Calculated properties

Task: estimate the PBEsol result for defect chalcopyrite zinc aluminum telluride.
Answer: formation energy from the elements -0.41 eV/atom

Task: estimate the PET-OMat-S (machine-learned potential) result for Zr₆GaZn (P6̄m2).
Answer: bulk modulus B 95 GPa

Task: estimate the HSE06 result for LuRhH₆ (R3̄m).
Answer: formation energy from the elements -0.45 eV/atom

Q: What does HLE16 give for YInSe₃ (R3m)?
A: The directional harmonic mean hole mass ⟨1/mh*⟩⁻¹ is 0.737 mₑ.

Task: estimate the PET-OMat-S (machine-learned potential) result for SnPSe (Immm) (remark: without LO-TO splitting).
Answer: highest phonon wavenumber at q = 0 (without LO–TO splitting) 698 cm⁻¹

Q: What does PBEsol give for LuZrF6 (Fm-3m)?
A: The bulk modulus B is 87 GPa.

Task: estimate the r2SCAN result for CuPt-ordered In₀.₅Al₀.₅P (-1% uniaxial strain along [0001]).
Answer: strain energy 0.997 meV atom⁻¹ and stress along the uniaxial loading direction (positive for tension) -1.373 GPa

Q: What does r2SCAN give for NaIn2GaBr4 (P2/m)?
A: The direction-averaged optical dielectric constant is 5.097 and the static refractive index n(0) averaged over directions is 2.258.

Task: estimate the PBEsol result for BeCu₂GeSe₄ (I4̄2m).
Answer: elastic tensor component C33 105.5 GPa, elastic tensor component C44 44.61 GPa, ν_VRH 0.306, longitudinal wave speed cL in a polycrystal 4.609 km/s, speed of sound (shear waves, polycrystal) 2.434 km/s and Debye temperature from elastic constants 298.7 K

Task: estimate the PBEsol result for ordered CdSe₀.₅S₀.₅ (C2/m).
Answer: lowest zone-center optical phonon frequency (negative if imaginary) -30.74 cm⁻¹

Task: estimate the HSE06 result for nickel disilicide (NiSi₂) (Pnnm) (on the lattice of PtSi2) (remark: without LO-TO splitting).
Answer: highest phonon wavenumber at q = 0 (without LO–TO splitting) 357 cm⁻¹

Q: What does r2SCAN+SOC give for Zr₂Zn₃In (Pmm2)?
A: The mean density of states in a window of roughly ±0.2 eV centred on EF is 0.476 states/eV per atom.

Q: What does r2SCAN give for Ti₅Ru (P4/mmm)?
A: The lowest zone-center optical phonon frequency (negative if imaginary) is 108.8 cm⁻¹.

Task: estimate the LDA result for Mg₅In (P6̄2m).
Answer: formation energy from the elements -0.07 eV/atom

Q: What does PBEsol give for AgCu₅ (P4/mmm) (remark: without LO-TO splitting)?
A: The highest phonon wavenumber at q = 0 (without LO–TO splitting) is 252 cm⁻¹.

Task: estimate the PET-OMat-S (machine-learned potential) result for Ag2Cd2In2TeSe5 (P1) (on the lattice of Ag2Zn2In2TeSe5) (remark: without LO-TO splitting).
Answer: highest phonon wavenumber at q = 0 (without LO–TO splitting) 226 cm⁻¹